free-standing (111) slab of polar orthorhombic (Pca21) Hf<sub>0.5</sub>Zr<sub>0.5</sub>O<sub>2</sub> with 6 cation layers, polar axis c, Hf and Zr in alternate planes, with 1 × (OH⁻ added on the positive face and H⁺ added on the negative face), doped with 1 Si for Hf per 45 Å² cell, dopants in the outermost cation layer at the polarization's positive face / r2SCAN+rVV10 (remark: not checked against measurements) / mean Si ECoN: 4.0 / mean Si–ligand bond length: 1.643 Å / ⟨q<sub>Bader</sub>⟩ of Si: 3.20 e / mean change of the bond vectors well away from the dopants: 0.01 Å